Simulation summary

Sc₄Ni₃PtSe₁₄ (space group R3̄m)
functional: PET-OMat-S (machine-learned potential)
volume: 21.3 Å³/atom

Co₅NiAl₂ (space group Amm2)
functional: EAM (force field)
volume: 12.3 Å³/atom